DFT results

When ScKTe$_{2}$ in P6$_{3}$/mmc is calculated with r2SCAN, the density is 4.312 g/cm³, the mean distance to the nearest neighbour is 3.097 Å, the lattice constant a is 4.297 Å, the lattice constant c is 16.34 Å and the mean distance from the K site to its 6 nearest neighbours is 3.498 Å.

When LaNi2Al3 in P6/mmm is calculated with r2SCAN, the resistivity from phonons at 300 K (in the basal plane) is 30.57 μΩ cm, the resistivity from phonons at 300 K (along c) is 19.82 μΩ cm, the electron-phonon coupling constant λ is 0.571 and the electrons' mean free path at 300 K is 5.329 nm.

When YGaAlAs3 in C2221 is calculated with r2SCAN, the formation energy is -0.68 eV/atom.

When Zr3S2Se4 in P-3m1 (-2% biaxial strain in the (0001) plane) is calculated with r²SCAN+D3(BJ) (remark: without LO-TO splitting), the highest zone-center phonon frequency is 345 cm-1.

When BeH$_{2}$ in I$\bar{4}$2d (-3.6% uniaxial strain along [100], other dimensions held) is calculated with r2SCAN, the energy relative to the unstrained cell is 2.452 meV/atom and the uniaxial stress, positive in tension is -2.404 GPa.

When PbCl$_{4}$ in I$\bar{4}$2m is calculated with HSE06+D3, the density is 3.321 g/cm³, the mean distance to the nearest neighbour is 2.378 Å, the lattice constant a is 5.601 Å, the lattice constant c is 11.13 Å and the mean distance from the Pb site to its 4 nearest neighbours is 2.378 Å.

When GaNiSc$_{2}$ in P4/mmm is calculated with MACE-MPA-0 (machine-learned potential), the lowest optical phonon at the zone centre (negative if imaginary) is 92.88 cm⁻¹.

We ran HSE06 on InBiO4 in Cmmm (-0.75% biaxial strain in the (001) plane) and found that its calculated smallest direct gap is 1.004 eV, its energy relative to the unstrained cell is 1.153 meV/atom and its mean in-plane stress, positive in tension is -1.794 GPa.

We ran MACE-MPA-0 (machine-learned potential) on VTiN in P4/nmm and found that its lowest optical phonon at the zone centre (negative if imaginary) is 162.1 cm⁻¹.

We ran SevenNet-0 (machine-learned potential) on BiCaSrSbO$_{6}$ in R3 and found that its elastic constant C44 is 51.46 GPa, its highest zone-centre vibration of the computed cell is 636.2 cm⁻¹, its Poisson's ratio (Hill average) is 0.311, its longitudinal speed of sound in a polycrystal is 5.468 km/s, its transverse speed of sound in a polycrystal is 2.865 km/s and its elastic Debye temperature is 387.7 K.

When Zn$_{2}$Be$_{2}$TeS$_{3}$ in Cm is calculated with r2SCAN (remark: doubtful), the mean electron effective mass is 0.28 m_e.

We ran PET-OMat-S (machine-learned potential) on Ru$_{6}$MoTi in P4/mmm and found that its volume is 14.3 Å³/atom.